Formula & Case & Theory & Remark & Vacuum level (VL) shift due to the adsorbate, referenced to the adsorbate-free surface [eV] \\
\hline
dried a-SiO₂ with strained, exposed Si atoms and 1.4 free OH groups per nm² & intact adsorbed Hf(OMe)4, coverage 0.69 per nm² & r2SCAN on r2SCAN+rVV10 geometries & one small patch, and a learned potential made the glass; the surface is metastable, as it has a lower form; at best metastable, as a reacted form is lower & -1.27 \\